Calculated properties

- InP, (S(P) + Vac(In)) complex, charge 0, spin 1, about Cs symmetry, nucleus: P with 4 In at 2.56 Å, 4.05 Å from the atom with the most spin, mean of 2 alike: DFT-HSE06 (remark: the ground state is unsure; the isotropic part lacks core polarization) isotropic ³¹P hyperfine coupling constant 14.9 MHz, axial hyperfine parameter b of phosphorus-31 (with A∥ = a + 2b) 8.03 MHz
- GaP, (S(P) + S(P)) complex, charge +1, spin 1/2, about C2v symmetry, nucleus: P with 4 Ga at 2.35 to 2.36 Å, 9.7 Å from the atom with the most spin, mean of 4 alike: r2SCAN on HSE06 geometries (remark: this charge is never the stable one; the isotropic part lacks core polarization) isotropic ³¹P hyperfine coupling constant 8.59 MHz, axial hyperfine parameter b of phosphorus-31 (with A∥ = a + 2b) 0.20 MHz